| Compound | Symmetry | Case | Functional | Remark | Result |
|---|---|---|---|---|---|
| wurtzite GaN | P6₃mc, #186 | phosphorus-on-nitrogen substitution adjacent to a lithium-on-gallium substitution (P_N–Li_Ga), charge +1, spin 1/2, about C1 symmetry, nucleus: Ga with 3 N at 1.88 to 1.90 Å, 2.94 Å from the atom with the most spin | PBEsol on HSE06 geometries | this charge is never the stable one; the isotropic part lacks core polarization | isotropic hf interaction constant a of ⁶⁹Ga 25.0 MHz; b(⁶⁹Ga) (axial hf term, A∥ = a + 2b) 8.75 MHz |
| non-crystalline SiO₂ with F, in reconstructed form | - | one impact of a neutral 5 eV O atom, perpendicular incidence, target point 0.1 Å from the highest Si, line 0.89 Å from F lying 0.8 Å above the top and 0.10 Å from Si lying 0.4 Å below the top, substrate at 0 K | r2SCAN molecular dynamics | the total energy wasn't well conserved; one trajectory, not a mean; a learned potential made the glass | highest recoil energy among the slab's oxygen atoms 1.10 eV; highest recoil energy among the slab's silicon atoms 0.99 eV; highest recoil energy among the slab's fluorine atoms 1.65 eV |
| a-Al₂O₃ functionalized with OH at 7.2 groups/nm² | - | surface O atom (bonded to 3 Al; accepting an H bond from O; 2.9 Å below the adsorbate-free surface's top heavy atom) beside intact adsorbed W(CO)6, adsorbed at a surface density of 0.90 × 10¹⁴ per cm² | r2SCAN ΔSCF on r2SCAN+rVV10 geometries | its lab check passed, but had no case like this; one small patch, and a learned potential made the glass; the surface is metastable, as it has a lower form; a bond of the surface opens | O 1s core-level binding energy (CLBE, from the surface's pre-adsorption vacuum level, aligned to one measured peak) 535.79 eV; ΔBE(O 1s) vs. the substrate peak -0.24 eV; O 1s CLS in the initial-state approximation, relative to the substrate peak -0.25 eV; final-state contribution to the O 1s core-level shift relative to the substrate peak 0.01 eV |
| single Ti adatom at a densely packed step edge of Nb(110) | - | - | transition-state theory on r2SCAN+rVV10 with PBEsol's prefactor | this method missed its lab check on barriers; functionals disagree on its spin; the slab's magnetism may be an artefact | k_terrace per path for hopping (T = 25 °C) 1.8e+10 s⁻¹; k_terrace per path for hopping (T = 100 °C) 4.4e+10 s⁻¹ |
| amorphous In-Ga-Zn-O (In:Ga:Zn = 10:1:1) | - | O atom (bonded to 4 In; 3.56 Å from the defect) at interstitial H (charge -1; as a hydroxyl; nearest metals In at 2.4 Å, In at 2.7 Å, In at 2.8 Å, Ga at 2.9 Å and In at 3.4 Å) | r2SCAN | such values missed their lab check; a learned potential made the glass; the structure isn't a minimum in HSE06; it may ionize in a larger cell; metals trap two of the electrons, and in HSE06 such forms are almost never as stable as charge +1; includes a lasting rearrangement of the glass | ¹⁷O quadrupole coupling constant (C_Q) 1.95 MHz; electric-field-gradient (EFG) asymmetry η 0.25 |
| pristine (101̄0) facet of β-phase Si₃N₄ | - | Cl atom (bonded to Si, and to Si of the surface) of intact adsorbed SiH2Cl2, adsorbed at a surface density of 0.76 × 10¹⁴ per cm² | r2SCAN on r2SCAN+rVV10 geometries | at best metastable, as a reacted form is lower | ground-state Bader charge of Cl -0.75 e; Bader charge of Cl with the core hole (hole charge included) -0.04 e; number of electrons gained by the adsorbate on core-hole formation from Bader analysis, which overestimates the charge transfer 0.23 |
| amorphous gallium zinc oxide with an atomic Ga:Zn ratio of 1:5 | - | O atom (neighbours Zn at 1.90 Å (which has 4 O), Zn at 1.91 Å (3 O), Zn at 1.94 Å (4 O), Zn at 2.07 Å (4 O); 3.23 Å from the defect) at an O vacancy holding two H (charge 0; as two H on metals; the missing O was bonded to 1 Ga and 3 Zn; nearest metals Ga at 1.8 Å, Zn at 2.0 Å, Zn at 2.7 Å, Zn at 2.8 Å and Zn at 3.1 Å) | LAK ΔSCF on r2SCAN geometries | not checked against measurements; a learned potential made the glass | O 1s chemical shift in binding energy, referenced to the average of all O sites in the defect-free film -0.01 eV |
| amorphous In-Ga-Zn-O (In:Ga:Zn = 1:4:1) | - | O atom (bonded to 1 In and 3 Ga; 3.46 Å from the defect) at an O vacancy (charge +2; the missing O was bonded to 1 In and 2 Ga; nearest metals Ga at 2.6 Å, In at 2.6 Å, Ga at 2.8 Å, Ga at 3.0 Å and Ga at 3.2 Å) | HSE06 on r2SCAN geometries | such values missed their lab check; a learned potential made the glass; the sign means little, as η is near 1 | ¹⁷O quadrupole coupling constant (C_Q) 3.49 MHz |
| unmodified tungsten (110) | - | ordered monolayer of the carboxylic acid C3H6O2 (R-COOH → RCOO* + ½ H2, R = ethyl) | r2SCAN+rVV10 on rev-vdW-DF2 geometries | this kind of calculation missed its lab check; at one density or more, a carboxylate has bent over, and binds through its carbon too | surface density that minimises the energy per adsorbed molecule (3.54, 4.04 and 4.72 compared) 3.54 molecules/nm² |
| HfS2 | P-3m1 | cleavage on the (10-10) plane, 1T polytype, cut between atomic planes 1.05 Å apart, with S outermost on both sides | r2SCAN+rVV10 | not checked against measurements; may depend on the slab's thickness | ideal work of separation to form two surfaces relaxed with (1×1) periodicity 1.727 J/m2 |
| gold interstitial in hydrogenated SiCN glass, 39 at.% hydrogen | - | net charge 0, mean of per-cell minimum-energy sites | HSE06 on r2SCAN geometries | not checked against measurements; the glass is a bond-switching model; charge or spin leaves the guest in some cells | solution energy referenced to the isolated Au atom -0.96 eV |
| molybdenum nitride Mo₂N | I4₁/amd, #141 | bismuth-on-molybdenum substitution (Bi_Mo) | RPBE on r2SCAN geometries | not checked against measurements; the host's order may not be its lowest; the perfect host can distort, which makes this less sure; may not be converged with the cell's size | Bi impurity formation energy, referenced to bulk Bi and bulk Mo 3.66 eV |